Calculated properties

HSE06 hybrid DFT run on interstitial H near the interface of nitrided SiO2 on 4H-SiC(11-20), 3.8 Å into the 4H-SiC from interface 2, bonded to 1 C + 1 Si at charge +1, bonded to 3 Si at charge -1 (remark: one site in one model; a metastable level; this method missed its lab check; includes rebonding) finished: vertical level above valence band of 4H-SiC (charge 0 to -1) = 2.08 eV, relaxation energy after the vertical transition (charge 0 to -1) = 0.92 eV, vertical level above valence band of 4H-SiC (charge -1 to 0) = 0.53 eV, relaxation energy after the vertical transition (charge -1 to 0) = 0.64 eV, mass-weighted displacement ΔQ between the charge states (0/-1) = 2.7 amu^½ Å